Simulation summary

At the PBEsol level, TiMnGaC (P6₃mc, hexagonal) shows a transverse speed of sound in a polycrystal of 3.974 km/s and an elastic Debye temperature of 574.3 K.
At the HSE06+D3 level, a sheet of SnSe5 (C2/m) (1 layer) shows a theoretical band gap of 1.20 eV.